I1 Li1 Ni1 O6(11-20) surface [P312], 9.9 Å thin film; DFT-PBE; average distance from each atom to its closest neighbor: 1.877 angstrom; height difference between the highest and lowest nuclei in the film: 10.75 angstrom; shortest nearest-neighbor distance: 1.712 angstrom
Mo1 Nb1 W1(010) surface [Fmm2], 6.8 Å thin film; DFT-PBEsol; average distance from each atom to its closest neighbor: 2.710 angstrom; height difference between the highest and lowest nuclei in the film: 4.599 angstrom; shortest nearest-neighbor distance: 2.677 angstrom
Cs2 I3 Rb1(110) surface [I4/mmm], 3.8 Å thin film; DFT-PBEsol; average distance from each atom to its closest neighbor: 3.716 angstrom; height difference between the highest and lowest nuclei in the film: 0.000 angstrom; shortest nearest-neighbor distance: 3.664 angstrom
S3 W1 [P4/ncc], nanosheet, layer count 2; r2SCAN+D3(BJ); average distance from each atom to its closest neighbor: 2.192 angstrom; geometric thickness (center to center of the outermost atoms): 11.25 angstrom; average layer-to-layer distance: 5.757 angstrom
Ge2 Pb1 Si1(11-20) surface [P3m1], 8.3 Å thin film; DFT-PBEsol; average distance from each atom to its closest neighbor: 2.469 angstrom; height difference between the highest and lowest nuclei in the film: 7.038 angstrom; shortest nearest-neighbor distance: 2.352 angstrom
Hg1 Pb1 Se1 Te1 [P63mc], nanosheet, layer count 2; PBE+D3(BJ); average distance from each atom to its closest neighbor: 2.812 angstrom; geometric thickness (center to center of the outermost atoms): 13.81 angstrom; average layer-to-layer distance: 8.439 angstrom
ordered Sn0.5Si0.5O2(110) surface [C2221], 10.2 Å thin film; DFT-PBEsol; average distance from each atom to its closest neighbor: 1.695 angstrom; height difference between the highest and lowest nuclei in the film: 7.820 angstrom
C1 Si3(100) surface [Pmn21], 5.0 Å thin film; DFT-PBEsol; average distance from each atom to its closest neighbor: 1.820 angstrom; height difference between the highest and lowest nuclei in the film: 3.333 angstrom; shortest nearest-neighbor distance: 1.782 angstrom
AlB2-type CaGa2 [P6/mmm], (11-20) surface, 10.8 Å film; DFT-PBE; average distance from each atom to its closest neighbor: 2.789 angstrom; height difference between the highest and lowest nuclei in the film: 9.075 angstrom; shortest nearest-neighbor distance: 2.532 angstrom
Ni1 Pt1 V1(010) surface [Imm2], 9.1 Å thin film; DFT-PBE; average distance from each atom to its closest neighbor: 2.528 angstrom; height difference between the highest and lowest nuclei in the film: 7.359 angstrom; shortest nearest-neighbor distance: 2.475 angstrom
CeNiAs [P63/mmc], (11-20) surface, 6.1 Å film; DFT-PBEsol; average distance from each atom to its closest neighbor: 2.500 angstrom; height difference between the highest and lowest nuclei in the film: 4.277 angstrom; shortest nearest-neighbor distance: 2.278 angstrom
Zn5S2Te3 [R3m], (11-20) surface, 8.2 Å film; DFT-PBEsol; average distance from each atom to its closest neighbor: 2.401 angstrom; height difference between the highest and lowest nuclei in the film: 7.029 angstrom; shortest nearest-neighbor distance: 2.256 angstrom
Ge1 Mn1 Pd1, (10-10) thin film, approx. thickness 10 Å, Hf instead of the outermost Pd; DFT-PBEsol; average distance from each atom to its closest neighbor: 2.576 angstrom; geometric thickness (center to center of the outermost atoms): 9.136 angstrom; distance from a substituted site to the nearest host atom in the film: 2.749 angstrom
Co1 Ni4(001) surface [C2/m], 5.2 Å thin film; DFT-PBEsol; average distance from each atom to its closest neighbor: 2.380 angstrom; height difference between the highest and lowest nuclei in the film: 3.982 angstrom; shortest nearest-neighbor distance: 2.367 angstrom
O3 Sc2(0001) surface [R-3c], 4.8 Å thin film; DFT-r2SCAN; average distance from each atom to its closest neighbor: 1.956 angstrom; height difference between the highest and lowest nuclei in the film: 3.436 angstrom; shortest nearest-neighbor distance: 1.918 angstrom
In3GaTe2Se2 [C2], (100) surface, 8.1 Å film; DFT-r2SCAN; average distance from each atom to its closest neighbor: 2.628 angstrom; height difference between the highest and lowest nuclei in the film: 7.297 angstrom; shortest nearest-neighbor distance: 2.440 angstrom